Li6OTe2 (space group No. 164) by r²SCAN+D3(BJ)-ATM -> mean electron effective mass 0.62 m_e
HgAs2 (space group No. 69) by rev-vdW-DF2 -> lowest optical phonon at the zone centre (negative if imaginary) -72.84 cm⁻¹